MgHgZn2Se2S2 (space group Cm); PBEsol+D3(BJ) (remark: doubtful: it includes the strain energy of another functional's geometry); enthalpy of mixing ΔH_mix from the Cm end members MgHgZn₂Se₄ and MgHgZn₂S₄ -1.702 meV/atom